Computed values

a near-interface O vacancy in a-Al2O3/β-Ga2O3(-201) (3.1 Å into the β-Ga2O3 from interface 2, at a site bonded to 3 Ga) was studied in TASK (remark: one site in one model; the same calculation in HSE06 missed its lab check), where its ε(+2/0) above the β-Ga2O3 valence band maximum equals 2.58 eV.